formula  space group  case  functional  result
Li<sub>4</sub>CrW<sub>2</sub>SbO<sub>12</sub>  P1  121Sb nuclear gamma resonance (NGR) spectrum  DFT-r2SCAN  Sb isomer shift relative to InSb 8.72 mm/s; nuclear quadrupole coupling constant of antimony 1.39 mm/s; V<sub>zz</sub>(Sb) -3.17 ×10²¹ V/m²; electric field gradient asymmetry η at the antimony nucleus 0.36
Ba2AuGa3  Fmmm  -  DFT-r2SCAN  plasma frequency ω<sub>p</sub> 3.32 eV; r.m.s. Fermi speed 4.74 ×10⁵ m/s; ρλ 23.2 ×10⁻¹⁶ Ω m²; plasma frequency along the direction where it is lowest 1.69 eV; maximum plasma frequency 3.92 eV; product of bulk resistivity and mean free path (ρ<sub>0λ</sub>) along the optimal axis 17.1 ×10⁻¹⁶ Ω m²
ordered CsNa<sub>0.5</sub>Li<sub>1.5</sub>As  Pm  -  r2SCAN+rVV10  energy spacing of the two uppermost valence bands 0.17 eV
ordered Cs<sub>1.5</sub>K<sub>0.5</sub>CuP  Pm  -  r2SCAN+rVV10  energy spacing of the two uppermost valence bands 0.59 eV